First-principles data

r2SCAN on HSE06 geometries gives Ti$_{Si}$-Cl$_{C}$ in 4H-SiC (4H polytype, charge -1, spin 1, on the quasi-cubic site of C and the quasi-cubic site of Si, about Cs symmetry, nucleus: C with 4 Si at 1.87 to 1.89 Å, 4.04 Å from the atom with the most spin, mean of 2 alike) (remark: in a test radical the isotropic part was over 25% off the all-electron value) a ¹³C isotropic hyperfine parameter a$_{iso}$ of 9.71 MHz and a ¹³C anisotropic hyperfine parameter b (A∥ = a + 2b) of 0.46 MHz.
PBEsol on HSE06 geometries gives a Pt$_{C}$ center in diamond (C) (charge +1, spin 1/2, about C3v symmetry, nucleus: C with 4 C at 1.50 to 1.56 Å and 1 Pt at 2.52 Å, 1.5 Å from the atom with the most spin, mean of 3 alike) a ¹³C isotropic hyperfine parameter a$_{iso}$ of -11.9 MHz, a ¹³C anisotropic hyperfine parameter b (A∥ = a + 2b) of 1.01 MHz and a spin density integrated over the atom's Voronoi cell of 0.007 electrons.